Bi6 Hf1 O16 P2 (No. 5), Hf_Bi defect, site 4c at 0.17 0.5 0.68, in the growth that favours it most
functional: r2SCAN with HSE06 band edges
remark: further charges may be stable
charge-state +1 formation energy (E_F at the VB maximum): -1.40 eV